r2SCAN gives a Zn atom (bonded to 4 O; 3.64 Å from the defect) at an O vacancy (charge 0; the missing O was bonded to 2 Ga and 1 Zn; nearest metals Zn at 1.4 Å, Ga at 1.6 Å, Ga at 2.6 Å, Ga at 3.2 Å and Zn at 3.5 Å) in melt-quenched amorphous InGaZnO4 (quench rate 3 K/ps) (remark: such values missed their lab check; a learned potential made the glass) a QCC C_Q for Zn-67 of -18.5 MHz and an EFG tensor asymmetry of 0.35.